Simulation summary

- Ca2Bi2AlBO8 in Cm: HSE06 (remark: doubtful: it includes the strain energy of another functional's geometry) energy of mixing from CaBiBO4 and CaBiAlO4 in the C2/m structure 27.64 meV/atom